Computed values

Co2CuGe3 [Pnma] by r2SCAN => formation energy from the elements 0.00 eV per atom
TiIr₂O₇ [P2/m] by r2SCAN+rVV10 => net magnetic moment μ 0.04 μ_B/atom
BSF [Pca2₁], no spin by r2SCAN+rVV10 => formation energy from the elements -1.58 eV per atom
YRhTiO₅ [C2/c] by r2SCAN => formation energy from the elements -2.65 eV per atom
Fe₂CO₂F₆ [Ima2] by r2SCAN+rVV10 => atomic volume 12.7 A^3/atom
Cu₂Ni₅O₈ [P4/mnc] by r2SCAN+U => maximum altermagnetic spin splitting 0.14 eV, average AM spin splitting 0.018 eV, energy gain of the most stable altermagnetic configuration over the lowest non-altermagnetic one 3.1 meV per magnetic atom
BiMnF₆ [P1̄] by r2SCAN+U+rVV10 => calculated minimum vertical gap between the valence and conduction bands 1.62 eV
WMnFe3Ge [Amm2] by r2SCAN+rVV10 (remark: the magnetic order is undecided) => maximum local moment m_max 3.66 μB, μ_0M 0.00 T, absolute DOS spin polarization at E_F 0.00 %, E(lowest non-FM order) − E(FM) -3.7 meV per magnetic atom
SrZrSi [P4/nmm] by r2SCAN => calculated energy band gap 0.00 eV
Rh₃SbTe₅ [Pm] by PET-MAD, harmonic, on a structure that the potential relaxed and DFT didn't => minimum optical mode frequency at Γ from a machine-learning force field (MLFF, imaginary modes negative) 12 cm-1, highest Γ-point phonon frequency without LO-TO splitting (machine-learning potential) 231 cm-1, minimum phonon frequency over cell-doubling q-points with a machine-learned interatomic potential (negative values denote imaginary frequencies) 6 cm-1, frequency of the most unstable phonon mode with a machine-learned interatomic potential (negative, or 0 if all modes are stable) 0 cm-1, highest phonon frequency from a machine-learned interatomic potential 231 cm-1, mean phonon frequency ⟨ω⟩ (MLIP) 142 cm-1
YPt₄In [F4̄3m] by r2SCAN => atomic volume 18.2 A^3/atom
HfSn₂O₄ [P4₂/mbc] by r2SCAN+rVV10 => net magnetic moment μ 0.00 μ_B/atom